InGa2Al3As6 (P3m1), -0.8% uniaxial strain along [11-20] / PBEsol / electron effective mass: 0.06 electron masses